amorphous In-Ga oxide (In:Ga = 1:5), O atom (bonded to 2 In and 2 Ga; 3.54 Å from the defect) at an O vacancy (charge 0; the missing O was bonded to 1 In and 2 Ga; nearest metals Ga at 1.4 Å, In at 1.7 Å, Ga at 2.6 Å, Ga at 3.5 Å and Ga at 3.5 Å) by r²SCAN (remark: not checked against measurements; a learned potential made the glass; includes a lasting rearrangement of the glass; with the core hole its sign may differ) => O 1s XPS binding energy shift (initial-state approximation) referenced to the mean of all O sites in the defect-free film -0.37 eV, initial-state O 1s core-level binding energy shift relative to the same atom in the defect-free structure -0.24 eV
amorphous oxide with a metal composition of In:Ga:Zn = 1:4:1, O atom (bonded to 3 Ga and 1 Zn; 3.91 Å from the defect) at an O vacancy (charge +2; the missing O was bonded to 1 In and 3 Ga; nearest metals Ga at 2.1 Å, Ga at 2.2 Å, Ga at 2.3 Å, In at 2.5 Å and Ga at 3.1 Å) by r²SCAN (remark: not checked against measurements; a learned potential made the glass; includes a lasting rearrangement of the glass; without the cell's charged background, about 0.2 eV higher per unit of positive charge; with the core hole its sign may differ) => O 1s XPS binding energy shift (initial-state approximation) referenced to the mean of all O sites in the defect-free film 0.84 eV, initial-state O 1s core-level binding energy shift relative to the same atom in the defect-free structure 0.44 eV
a-InGaO (In:Ga = 1:1), O atom (bonded to 2 In and 2 Ga; 3.87 Å from the defect) at an O vacancy holding two H (charge 0; as two H on metals; the missing O was bonded to 3 In and 1 Ga; nearest metals In at 1.9 Å, In at 2.1 Å, Ga at 2.4 Å, In at 2.5 Å and In at 3.9 Å) by r²SCAN (remark: not checked against measurements; a learned potential made the glass; with the core hole its sign may differ) => O 1s XPS binding energy shift (initial-state approximation) referenced to the mean of all O sites in the defect-free film 0.64 eV, initial-state O 1s core-level binding energy shift relative to the same atom in the defect-free structure 0.05 eV
amorphous oxide with a metal composition of In:Ga:Zn = 2:1:1, O atom (bonded to 1 Ga and 2 Zn; to 2 Ga and 2 Zn without the defect; 2.74 Å from the defect) at an O vacancy holding one H (charge -1; as H on metal; the missing O was bonded to 1 In, 2 Ga and 1 Zn; nearest metals Ga at 1.6 Å, Ga at 1.6 Å, Zn at 2.1 Å, In at 2.1 Å and In at 3.7 Å) by r²SCAN (remark: not checked against measurements; a learned potential made the glass; it may ionize in a larger cell; metals trap two of the electrons, and in HSE06 such forms are almost never as stable as charge +1; without the cell's charged background, about 0.2 eV higher per unit of positive charge; with the core hole its sign may differ) => O 1s XPS binding energy shift (initial-state approximation) referenced to the mean of all O sites in the defect-free film -0.05 eV, initial-state O 1s core-level binding energy shift relative to the same atom in the defect-free structure -0.36 eV
a-GaZnO (Ga:Zn = 1:2), O atom (bonded to 3 Ga; 3.97 Å from the defect) at interstitial H (charge +1; as a hydroxyl; nearest metals Ga at 2.5 Å, Zn at 2.5 Å, Zn at 2.8 Å, Ga at 3.0 Å and Zn at 3.3 Å) by r²SCAN (remark: not checked against measurements; a learned potential made the glass; includes a lasting rearrangement of the glass; without the cell's charged background, about 0.2 eV higher per unit of positive charge; with the core hole its sign may differ) => O 1s XPS binding energy shift (initial-state approximation) referenced to the mean of all O sites in the defect-free film 0.35 eV, initial-state O 1s core-level binding energy shift relative to the same atom in the defect-free structure 0.02 eV
a-Ga2O3, O atom (bonded to 4 Ga; to 3 Ga without the defect; 2.36 Å from the defect) at interstitial H (charge -1; as H on metal; nearest metals Ga at 1.7 Å, Ga at 1.8 Å, Ga at 2.6 Å, Ga at 2.9 Å and Ga at 3.2 Å) by r²SCAN (remark: not checked against measurements; a learned potential made the glass; usually not the lowest form at this charge; without the cell's charged background, about 0.2 eV higher per unit of positive charge; with the core hole its sign may differ) => O 1s XPS binding energy shift (initial-state approximation) referenced to the mean of all O sites in the defect-free film -0.79 eV, initial-state O 1s core-level binding energy shift relative to the same atom in the defect-free structure -0.66 eV
a-GaZnO (Ga:Zn = 1:5), O atom (bonded to 1 Ga and 2 Zn; 3.00 Å from the defect) at interstitial H (charge -1; as H on metal; nearest metals Zn at 1.6 Å, Zn at 1.7 Å, Zn at 2.7 Å, Zn at 2.9 Å and Zn at 3.0 Å) by r²SCAN (remark: not checked against measurements; a learned potential made the glass; usually not the lowest form at this charge; includes a lasting rearrangement of the glass; without the cell's charged background, about 0.2 eV higher per unit of positive charge; with the core hole its sign may differ) => O 1s XPS binding energy shift (initial-state approximation) referenced to the mean of all O sites in the defect-free film 0.19 eV, initial-state O 1s core-level binding energy shift relative to the same atom in the defect-free structure 0.07 eV
a-InZnO (In:Zn = 5:1), O atom (bonded to 3 In and 1 Zn; 3.02 Å from the defect) at an O vacancy holding one H (charge +1; as H on metal; the missing O was bonded to 2 In and 1 Zn; nearest metals Zn at 1.9 Å, In at 2.2 Å, In at 2.6 Å, Zn at 2.7 Å and In at 3.3 Å) by r²SCAN (remark: not checked against measurements; a learned potential made the glass; includes a lasting rearrangement of the glass; without the cell's charged background, about 0.2 eV higher per unit of positive charge; with the core hole its sign may differ) => O 1s XPS binding energy shift (initial-state approximation) referenced to the mean of all O sites in the defect-free film -0.13 eV, initial-state O 1s core-level binding energy shift relative to the same atom in the defect-free structure 0.34 eV
a-InZnO (In:Zn = 1:3), O atom (bonded to 1 In and 3 Zn; 3.69 Å from the defect) at interstitial H (charge -1; as a hydroxyl; nearest metals Zn at 2.2 Å, Zn at 2.4 Å, Zn at 2.5 Å, Zn at 2.5 Å and Zn at 2.6 Å) by r²SCAN (remark: not checked against measurements; a learned potential made the glass; it may ionize in a larger cell; metals trap two of the electrons, and in HSE06 such forms are almost never as stable as charge +1; without the cell's charged background, about 0.2 eV higher per unit of positive charge; with the core hole its sign may differ) => O 1s XPS binding energy shift (initial-state approximation) referenced to the mean of all O sites in the defect-free film 0.49 eV, initial-state O 1s core-level binding energy shift relative to the same atom in the defect-free structure -0.01 eV
a-InZnO (In:Zn = 1:2), O atom (neighbours Zn at 1.93 Å (which has 4 O), Zn at 2.00 Å (3 O), In at 2.15 Å (5 O), Zn at 2.45 Å (6 O); 2.92 Å from the defect) at interstitial H (charge -1; as H on metal; nearest metals Zn at 1.6 Å, Zn at 1.8 Å, Zn at 2.5 Å, In at 2.9 Å and Zn at 3.3 Å) by r²SCAN (remark: not checked against measurements; a learned potential made the glass; usually not the lowest form at this charge; without the cell's charged background, about 0.2 eV higher per unit of positive charge; with the core hole its sign may differ) => O 1s XPS binding energy shift (initial-state approximation) referenced to the mean of all O sites in the defect-free film -0.18 eV, initial-state O 1s core-level binding energy shift relative to the same atom in the defect-free structure 0.32 eV
amorphous oxide with a metal composition of In:Ga:Zn = 4:2:3, O atom (bonded to 2 In, 1 Ga and 1 Zn; 2.82 Å from the defect) at an O vacancy with one H 3.4 Å away (charge -1; as H on metal; the missing O was bonded to 1 In, 1 Ga and 2 Zn; the metals nearest to the vacant site are In at 1.4 Å, In at 2.1 Å, In at 2.1 Å, Zn at 3.0 Å and Ga at 3.4 Å) by r²SCAN (remark: not checked against measurements; a learned potential made the glass; metals trap two of the electrons, and in HSE06 such forms are almost never as stable as charge +1; without the cell's charged background, about 0.2 eV higher per unit of positive charge; with the core hole its sign may differ) => O 1s XPS binding energy shift (initial-state approximation) referenced to the mean of all O sites in the defect-free film 0.63 eV, initial-state O 1s core-level binding energy shift relative to the same atom in the defect-free structure 0.06 eV
amorphous oxide with a metal composition of In:Ga:Zn = 2:1:3, O atom (bonded to 2 Ga and 1 Zn; 3.01 Å from the defect) at an O vacancy (charge +2; the missing O was bonded to 2 In and 2 Zn; nearest metals In at 2.3 Å, In at 2.6 Å, Zn at 2.7 Å, Zn at 3.0 Å and Zn at 3.1 Å) by r²SCAN (remark: not checked against measurements; a learned potential made the glass; without the cell's charged background, about 0.2 eV higher per unit of positive charge; with the core hole its sign may differ) => O 1s XPS binding energy shift (initial-state approximation) referenced to the mean of all O sites in the defect-free film 0.29 eV, initial-state O 1s core-level binding energy shift relative to the same atom in the defect-free structure 0.11 eV
amorphous oxide with a metal composition of In:Ga:Zn = 3:1:2, O atom (bonded to 2 In, 1 Ga and 1 Zn; to 1 In, 1 Ga and 1 Zn without the defect; 2.54 Å from the defect) at an O vacancy holding two H (charge 0; as two H on metals; the missing O was bonded to 1 In and 2 Zn; nearest metals Zn at 2.0 Å, In at 2.0 Å, Zn at 2.3 Å, In at 3.2 Å and Ga at 3.5 Å) by r²SCAN (remark: not checked against measurements; a learned potential made the glass; with the core hole its sign may differ) => O 1s XPS binding energy shift (initial-state approximation) referenced to the mean of all O sites in the defect-free film -0.37 eV, initial-state O 1s core-level binding energy shift relative to the same atom in the defect-free structure -0.14 eV
a-InGaO (In:Ga = 2:1), O atom (neighbours In at 2.16 Å (which has 5 O), In at 2.18 Å (5 O), In at 2.24 Å (5 O), In at 2.44 Å (6 O); 2.33 Å from the defect) at an O vacancy holding one H (charge +1; as H on metal; the missing O was bonded to 2 In and 1 Ga; nearest metals Ga at 1.9 Å, In at 2.3 Å, In at 2.6 Å, In at 3.2 Å and In at 3.4 Å) by r²SCAN (remark: not checked against measurements; a learned potential made the glass; without the cell's charged background, about 0.2 eV higher per unit of positive charge; with the core hole its sign may differ) => O 1s XPS binding energy shift (initial-state approximation) referenced to the mean of all O sites in the defect-free film 0.82 eV, initial-state O 1s core-level binding energy shift relative to the same atom in the defect-free structure 0.61 eV
amorphous oxide with a metal composition of In:Ga:Zn = 3:1:1, O atom (bonded to 3 In and 1 Zn; to 3 In without the defect; 3.10 Å from the defect) at an O vacancy holding one H (charge -1; as H on metal; the missing O was bonded to 4 In; nearest metals In at 2.1 Å, In at 2.1 Å, In at 2.5 Å, In at 2.6 Å and In at 2.8 Å) by r²SCAN (remark: not checked against measurements; a learned potential made the glass; it may ionize in a larger cell; metals trap two of the electrons, and in HSE06 such forms are almost never as stable as charge +1; without the cell's charged background, about 0.2 eV higher per unit of positive charge; with the core hole its sign may differ) => O 1s XPS binding energy shift (initial-state approximation) referenced to the mean of all O sites in the defect-free film -0.15 eV, initial-state O 1s core-level binding energy shift relative to the same atom in the defect-free structure 0.04 eV
amorphous oxide with a metal composition of In:Ga:Zn = 1:2:1, O atom (bonded to 1 In, 1 Ga and 2 Zn; 3.30 Å from the defect) at an O vacancy (charge 0; the missing O was bonded to 1 In, 1 Ga and 1 Zn; nearest metals Ga at 1.7 Å, Zn at 1.7 Å, In at 2.9 Å, Ga at 3.1 Å and Ga at 3.2 Å) by r²SCAN (remark: not checked against measurements; a learned potential made the glass; includes a lasting rearrangement of the glass; with the core hole its sign may differ) => O 1s XPS binding energy shift (initial-state approximation) referenced to the mean of all O sites in the defect-free film 0.19 eV, initial-state O 1s core-level binding energy shift relative to the same atom in the defect-free structure 0.06 eV
a-InGaO (In:Ga = 3:1), O atom (bonded to 2 In and 1 Ga; 3.75 Å from the defect) at interstitial H (charge -1; as a hydroxyl; nearest metals In at 2.5 Å, In at 2.6 Å, In at 2.8 Å, In at 3.0 Å and In at 3.3 Å) by r²SCAN (remark: not checked against measurements; a learned potential made the glass; it may ionize in a larger cell; metals trap two of the electrons, and in HSE06 such forms are almost never as stable as charge +1; without the cell's charged background, about 0.2 eV higher per unit of positive charge; with the core hole its sign may differ) => O 1s XPS binding energy shift (initial-state approximation) referenced to the mean of all O sites in the defect-free film 0.02 eV, initial-state O 1s core-level binding energy shift relative to the same atom in the defect-free structure -0.02 eV
a-InGaZnO4, O atom (bonded to 1 Ga and 2 Zn; 3.12 Å from the defect) at an O vacancy (charge +2; the missing O was bonded to 4 Zn; nearest metals Zn at 2.3 Å, Zn at 2.4 Å, Zn at 2.4 Å, Zn at 3.3 Å and Zn at 3.4 Å) by r²SCAN (remark: not checked against measurements; a learned potential made the glass; without the cell's charged background, about 0.2 eV higher per unit of positive charge; with the core hole its sign may differ) => O 1s XPS binding energy shift (initial-state approximation) referenced to the mean of all O sites in the defect-free film -0.32 eV, initial-state O 1s core-level binding energy shift relative to the same atom in the defect-free structure 0.27 eV
a-GaZnO (Ga:Zn = 1:1), O atom (of a hydroxyl; neighbours Ga at 1.86 Å (which has 4 O), Zn at 1.95 Å (4 O); H at 0.973 Å; 0.97 Å from the defect) at interstitial H (charge +1; as a hydroxyl; nearest metals Ga at 2.4 Å, Zn at 2.6 Å, Zn at 2.9 Å, Ga at 3.2 Å and Zn at 3.2 Å) by r²SCAN (remark: not checked against measurements; a learned potential made the glass; includes a lasting rearrangement of the glass; without the cell's charged background, about 0.2 eV higher per unit of positive charge; with the core hole its sign may differ) => O 1s XPS binding energy shift (initial-state approximation) referenced to the mean of all O sites in the defect-free film 0.94 eV, initial-state O 1s core-level binding energy shift relative to the same atom in the defect-free structure 0.96 eV
a-InZnO (In:Zn = 2:1), O atom (bonded to 3 In and 1 Zn; 3.90 Å from the defect) at an O vacancy holding one H (charge +1; as H on metal; the missing O was bonded to 4 In; nearest metals In at 2.1 Å, In at 2.2 Å, In at 2.4 Å, In at 2.8 Å and Zn at 3.7 Å) by r²SCAN (remark: not checked against measurements; a learned potential made the glass; the structure isn't a minimum in HSE06; without the cell's charged background, about 0.2 eV higher per unit of positive charge; with the core hole its sign may differ) => O 1s XPS binding energy shift (initial-state approximation) referenced to the mean of all O sites in the defect-free film -0.34 eV, initial-state O 1s core-level binding energy shift relative to the same atom in the defect-free structure 0.16 eV
amorphous oxide with a metal composition of In:Ga:Zn = 10:1:1, O atom (bonded to 4 In; 2.94 Å from the defect) at an O vacancy with one H 3.1 Å away (charge -1; as H on metal; the missing O was bonded to 4 In; the metals nearest to the vacant site are In at 1.7 Å, In at 1.9 Å, In at 2.2 Å, In at 3.1 Å and In at 3.7 Å) by r²SCAN (remark: not checked against measurements; a learned potential made the glass; it may ionize in a larger cell; metals trap two of the electrons, and in HSE06 such forms are almost never as stable as charge +1; without the cell's charged background, about 0.2 eV higher per unit of positive charge; with the core hole its sign may differ) => O 1s XPS binding energy shift (initial-state approximation) referenced to the mean of all O sites in the defect-free film 0.24 eV, initial-state O 1s core-level binding energy shift relative to the same atom in the defect-free structure 0.08 eV
amorphous In-Zn oxide (In:Zn = 1:5), O atom (bonded to 4 Zn; 2.69 Å from the defect) at two interstitial H from a split H2 (charge 0; as one H on metal and a hydroxyl; the metals nearest to either H are Zn at 1.7 Å, Zn at 1.7 Å, Zn at 2.3 Å, Zn at 2.4 Å and Zn at 2.6 Å) by r²SCAN (remark: not checked against measurements; a learned potential made the glass; with the core hole its sign may differ) => O 1s XPS binding energy shift (initial-state approximation) referenced to the mean of all O sites in the defect-free film -0.35 eV, initial-state O 1s core-level binding energy shift relative to the same atom in the defect-free structure -0.65 eV
amorphous In-Ga-Zn oxide (In:Ga:Zn = 3:2:1), O atom (bonded to 1 In and 2 Ga; 3.54 Å from the defect) at interstitial H (charge +1; as a hydroxyl; nearest metals Ga at 2.4 Å, In at 2.6 Å, Ga at 2.7 Å, Ga at 3.1 Å and Ga at 3.2 Å) by r²SCAN (remark: not checked against measurements; a learned potential made the glass; includes a lasting rearrangement of the glass; without the cell's charged background, about 0.2 eV higher per unit of positive charge; with the core hole its sign may differ) => O 1s XPS binding energy shift (initial-state approximation) referenced to the mean of all O sites in the defect-free film 0.54 eV, initial-state O 1s core-level binding energy shift relative to the same atom in the defect-free structure -0.10 eV
a-GaZnO (Ga:Zn = 5:1), O atom (bonded to 3 Ga; 1.81 Å from the defect) at an O vacancy (charge +2; the missing O was bonded to 3 Ga; nearest metals Ga at 2.2 Å, Ga at 2.4 Å, Ga at 2.5 Å, Ga at 2.5 Å and Ga at 2.8 Å) by r²SCAN (remark: not checked against measurements; a learned potential made the glass; includes a lasting rearrangement of the glass; without the cell's charged background, about 0.2 eV higher per unit of positive charge; with the core hole its sign may differ) => O 1s XPS binding energy shift (initial-state approximation) referenced to the mean of all O sites in the defect-free film -0.15 eV, initial-state O 1s core-level binding energy shift relative to the same atom in the defect-free structure -0.64 eV
amorphous oxide with a metal composition of In:Ga:Zn = 4:1:1, O atom (bonded to 3 In; 2.85 Å from the defect) at an O vacancy holding two H (charge +2; as one H on metal and a hydroxyl; the missing O was bonded to 3 In; nearest metals In at 2.1 Å, In at 2.1 Å, In at 2.2 Å, In at 3.0 Å and In at 3.5 Å) by r²SCAN (remark: not checked against measurements; a learned potential made the glass; the structure isn't a minimum in HSE06; without the cell's charged background, about 0.2 eV higher per unit of positive charge; with the core hole its sign may differ) => O 1s XPS binding energy shift (initial-state approximation) referenced to the mean of all O sites in the defect-free film 0.01 eV, initial-state O 1s core-level binding energy shift relative to the same atom in the defect-free structure 0.19 eV
amorphous oxide with a metal composition of In:Ga:Zn = 2:3:1, O atom (bonded to 1 In, 2 Ga and 1 Zn; 3.56 Å from the defect) at interstitial H (charge -1; as a hydroxyl; nearest metals Ga at 2.5 Å, In at 2.7 Å, Ga at 2.9 Å, In at 2.9 Å and Ga at 3.1 Å) by r²SCAN (remark: not checked against measurements; a learned potential made the glass; metals trap two of the electrons, and in HSE06 such forms are almost never as stable as charge +1; without the cell's charged background, about 0.2 eV higher per unit of positive charge; with the core hole its sign may differ) => O 1s XPS binding energy shift (initial-state approximation) referenced to the mean of all O sites in the defect-free film -0.29 eV, initial-state O 1s core-level binding energy shift relative to the same atom in the defect-free structure -0.13 eV
amorphous In-Ga-Zn oxide (In:Ga:Zn = 1:1:2), O atom (bonded to 1 Ga and 2 Zn; 3.65 Å from the defect) at an O vacancy holding two H (charge +2; as one H on metal and a hydroxyl; the missing O was bonded to 1 Ga and 2 Zn; nearest metals Ga at 1.9 Å, Zn at 2.0 Å, Zn at 2.5 Å, Ga at 3.3 Å and Zn at 3.4 Å) by r²SCAN (remark: not checked against measurements; a learned potential made the glass; without the cell's charged background, about 0.2 eV higher per unit of positive charge; with the core hole its sign may differ) => O 1s XPS binding energy shift (initial-state approximation) referenced to the mean of all O sites in the defect-free film -0.16 eV, initial-state O 1s core-level binding energy shift relative to the same atom in the defect-free structure 0.17 eV
amorphous oxide with a metal composition of In:Ga:Zn = 1:3:6, O atom (bonded to 2 Ga and 1 Zn; 3.05 Å from the defect) at an O vacancy (charge 0; the missing O was bonded to 1 Ga and 3 Zn; nearest metals Ga at 1.4 Å, Zn at 1.7 Å, Zn at 1.8 Å, Zn at 2.5 Å and Zn at 3.5 Å) by r²SCAN (remark: not checked against measurements; a learned potential made the glass; with the core hole its sign may differ) => O 1s XPS binding energy shift (initial-state approximation) referenced to the mean of all O sites in the defect-free film -0.40 eV, initial-state O 1s core-level binding energy shift relative to the same atom in the defect-free structure -0.25 eV
amorphous oxide with a metal composition of In:Ga:Zn = 5:1:6, O atom (neighbours Ga at 1.89 Å (which has 4 O), Zn at 1.96 Å (4 O), In at 2.24 Å (5 O), Zn at 2.27 Å (5 O)), quenched structure 6, no defects by r²SCAN (remark: not checked against measurements; a learned potential made the glass) => O 1s XPS binding energy shift (initial-state approximation) referenced to the mean of all O sites in the defect-free film 0.37 eV
amorphous Ga-Zn oxide (Ga:Zn = 2:1), O atom (bonded to 2 Ga and 1 Zn; to 2 Ga and 2 Zn without the defect; 2.47 Å from the defect) at interstitial H (charge -1; as a hydroxyl; nearest metals Ga at 2.4 Å, Zn at 2.5 Å, Zn at 2.6 Å, Zn at 2.6 Å and Ga at 2.7 Å) by r²SCAN (remark: not checked against measurements; a learned potential made the glass; metals trap two of the electrons; includes a lasting rearrangement of the glass; without the cell's charged background, about 0.2 eV higher per unit of positive charge; with the core hole its sign may differ) => O 1s XPS binding energy shift (initial-state approximation) referenced to the mean of all O sites in the defect-free film -0.30 eV, initial-state O 1s core-level binding energy shift relative to the same atom in the defect-free structure -0.16 eV
a-InZnO (In:Zn = 1:1), O atom (bonded to 1 In and 3 Zn; 2.73 Å from the defect) at an O vacancy (charge +2; the missing O was bonded to 2 In and 2 Zn; nearest metals Zn at 2.4 Å, In at 2.5 Å, Zn at 2.7 Å, In at 2.8 Å and Zn at 2.9 Å) by r²SCAN (remark: not checked against measurements; a learned potential made the glass; without the cell's charged background, about 0.2 eV higher per unit of positive charge; with the core hole its sign may differ) => O 1s XPS binding energy shift (initial-state approximation) referenced to the mean of all O sites in the defect-free film 0.38 eV, initial-state O 1s core-level binding energy shift relative to the same atom in the defect-free structure 0.04 eV
amorphous oxide with a metal composition of In:Ga:Zn = 2:1:2, O atom (bonded to 2 In and 1 Ga; to 2 In, 1 Ga and 1 Zn without the defect; 3.37 Å from the defect) at interstitial H (charge -1; as H on metal; nearest metals In at 1.8 Å, In at 2.2 Å, Ga at 2.7 Å, Zn at 2.8 Å and Ga at 2.9 Å) by r²SCAN (remark: not checked against measurements; a learned potential made the glass; usually not the lowest form at this charge; without the cell's charged background, about 0.2 eV higher per unit of positive charge; with the core hole its sign may differ) => O 1s XPS binding energy shift (initial-state approximation) referenced to the mean of all O sites in the defect-free film -0.75 eV, initial-state O 1s core-level binding energy shift relative to the same atom in the defect-free structure -0.11 eV